| formula | functional | remark | shortest adsorbate-to-substrate Ta–N bond distance [angstrom] | shortest Ta_ads–Ta_surf distance [angstrom] | shortest adsorbate-to-substrate F–Ta bond distance [angstrom] | maximum Ta-F bond length within the adsorbate [angstrom] | Ta–N bond length in the adsorbate [angstrom] |
|---|---|---|---|---|---|---|---|
| Ta(NH₃)F₅_ad on N-term. ε-TaN(10-11) | rev-vdW-DF2 | some starts fell apart, so it may be short-lived | 2.20 | 2.94 | 1.98 | 2.39 | 2.27 |